Simulation summary

[DFT-r2SCAN] a-InGaZnO4 (cooling rate 270 K/ps), Ga atom (bonded to 4 O; 3.08 Å from the defect) at interstitial H (charge -1; as a hydroxyl; nearest metals Zn at 2.5 Å, Ga at 2.8 Å, In at 2.9 Å, Zn at 3.0 Å and Ga at 3.1 Å) (remark: such values missed their lab check; a learned potential made the glass; metals trap two of the electrons, and in HSE06 such forms are almost never as stable as charge +1; includes a lasting rearrangement of the glass): ⁷¹Ga quadrupolar coupling constant C_Q = 16.5 MHz, EFG asymmetry parameter η = 0.65